HfPt6Cu (P4/mmm) | r2SCAN | reflectance (450 nm): 64 % | reflectance (550 nm): 61 % | reflectance (633 nm): 55 % | reflectance (650 nm): 54 %
BaAu$_{2}$Ge$_{2}$ (P4/nmm, no. 129) | r2SCAN | reflectance (450 nm): 46 % | reflectance (550 nm): 50 % | reflectance (633 nm): 53 % | reflectance (650 nm): 55 %
BaMg$_{3}$Ag (P2$_{1}$/m, no. 11) | r2SCAN | reflectance (450 nm): 68 % | reflectance (550 nm): 69 % | reflectance (633 nm): 69 % | reflectance (650 nm): 70 %
Y$_{3}$Bi$_{2}$S (P$\bar{3}$m1, no. 164) | r2SCAN+rVV10 | reflectance (450 nm): 39 % | reflectance (550 nm): 39 % | reflectance (633 nm): 38 % | reflectance (650 nm): 38 %